Formula, Space group, Functional, CIE L*, CIELAB a*, "CIELAB b* (+ yellow, − blue)", C* (CIELAB color)
La3RuAl3Sn2, "P-62m, No. 189", r²SCAN, 76, -1, -1, 2
Ag2Au8Sb, "P4/mmm, No. 123", r²SCAN, 87, -2, 9, 9
Ru5AuAl6, "Immm, No. 71", r²SCAN, 68, -1, -4, 5
Ba2IrGa, "R3m, No. 160", r²SCAN+rVV10, 73, -3, -1, 3